Within PET-OMAD-S (machine-learned potential), hexagonal Bi1 In1 N2 Ti4 in P-6m2 is found to have a lowest zone-center optical phonon frequency (negative if imaginary) of 59.54 cm-1.
Within HSE12, the (11-20) rhombohedral calcium ruthenium trioxide surface in R-3c (5.5 Å film) (remark: doubtful: the run may have ended in a false, metastable or unconverged electronic or spin state) is found to have a largest local magnetic moment (spin contribution) of 0.051 μ_B.
A neutral missing indium atom (site 1 of 3) in monoclinic ordered In0.75Ga0.25S in Pm (32-atom cell, from the pure elements) was studied in LDA (remark: doubtful: it includes the strain energy of another functional's geometry), where its formation energy equals 3.82 eV.
In experiments on MgO (Fm-3m), the mean surface energy is 1 J/m² (298 K, in vacuum or inert gas). the (11-20) hexagonal magnesium monoxide surface in P63mc (8.1 Å film) was studied in LDA (remark: doubtful: it includes the strain energy of another functional's geometry), where its E_surf equals 1.56 J/m^2.
SnSiO4 in C2221 was studied in HSEsol, where its calculated energy gap equals 4.77 eV.
Neutral platinum on the cobalt site in tetragonal Co2 Pt1 in I4/mmm (27-atom cell, Pt-rich) was studied in LDA (remark: doubtful: it includes the strain energy of another functional's geometry), where its formation energy equals -0.28 eV.
Within LDA, the (001) surface of VAl12 in Im-3 (11.3 Å film) (remark: doubtful: it includes the strain energy of another functional's geometry) is found to have an E_surf of 1.26 J/m^2.
monoclinic Mo3 Ta4 W4 in C2/m was studied in EAM (force field), where its bulk elastic modulus equals 249 GPa.
Within HSE06, cesium on the barium site in hexagonal barium silicide in P6/mmm (6.25% Cs) is found to have a DOS within ~0.4 eV of E_F of 0.405 states/eV per atom.
Within LDA, a neutral K interstitial in KAgC2 in P4/mmm (32-atom cell, from the pure elements) (remark: doubtful: it includes the strain energy of another functional's geometry) is found to have a formation energy of -0.52 eV.
Within HISS+SOC, the (11-20) rhombohedral N1 Zn1 Zr2 surface in R-3m (4.9 Å film) is found to have a workfunction of 3.60 eV.
the (100) monoclinic C1 N2 O3 Ti6 surface in C2/m (12.8 Å film) was studied in HSE06, where its workfunction equals 2.02 eV.
tetragonal Al4 In1 P1 Sb4 in I-4 was studied in HSE12, where its calculated minimum direct band gap equals 2.274 eV.
Within AM05, Bi substituting for Zn (site 1 of 2) in Zn3Ta2O8 in C2/c (1 in 6) is found to have a net spin magnetisation per cell of 0.999 μ_B and a largest local magnetic moment (spin contribution) of 0.307 μ_B.
A neutral missing zinc atom in cubic Mg2 Sc1 Zn1 in F-43m (32-atom cell) was studied in OFR2, where its DOS within ~0.4 eV of E_F equals 0.466 states/eV per atom.
Within r2SCAN, a neutral He interstitial in BaMnWO6 in P312 (27-atom cell) is found to have a calculated maximum bandgap in the neighbourhood of the Fermi energy of 2.307 eV and a calculated highest occupied to lowest unoccupied eigenvalue gap of 2.307 eV.